Computed values

Calculations on a Ge-on-Sc substitution (GeSc) in rock salt SSc in Fm-3m (1 in 16) with DFT (r2SCAN) yield a unit-cell edge length a of 5.224 Å, a mean dopant-site bond length (CN = 6) of 2.594 Å and a relative variation of the volume per atom of 0.855 %.
Calculations on Na substituting for Cu in TiCu2Al in Fm-3m (1 in 16) with DFT (LDA) yield a D(E) averaged from about 0.4 eV below to about 0.4 eV above EF of 0.497 states/eV per atom.
Calculations on an O-on-N substitution (ON) (next to 1 Si) in rhombohedral Ge4HfN8Si in R3m (1 in 32) with DFT (r2SCAN) yield a unit-cell edge length a of 5.903 Å, a length of lattice vector c of 14.43 Å, a mean distance between the dopant and the closest atom of 1.643 Å and a relative variation of the volume per atom of 0.757 %.
Calculations on orthorhombic HfMo2Si8W in Cmmm with DFT (r2SCAN) yield a unit-cell edge length a of 6.496 Å, a cell length b of 16.02 Å and a length of lattice vector c of 3.228 Å.
Calculations on a Cu-on-Hg substitution (CuHg) (next to 4 Te) in trigonal Hg2STe2Zn in P3m1 (1 in 8) with DFT (PBEsol) yield a unit-cell edge length a of 4.291 Å, a length of lattice vector c of 10.60 Å, a mean dopant-site bond length (CN = 4) of 2.523 Å and a relative variation of the volume per atom of -3.311 %.
Calculations on a (100)-oriented surface of orthorhombic BiF3 (16.3 Å film) with vdW-DF3-opt1 yield an electron affinity of 3.24 eV.
Calculations on a neutral Zn vacancy in ScPtZn in P31m (27-atom cell, from the pure elements) with hybrid DFT (HSE06) (remark: doubtful: it includes the strain energy of another functional's geometry) yield a formation energy E_f of 1.43 eV.
Calculations on a neutral Rh-on-Ga antisite defect (RhGa) in hexagonal Ga3Mg3Pd2Rh in P-62m (27-atom cell, from the pure elements) with DFT (r2SCAN) yield a formation energy E_f of 0.82 eV.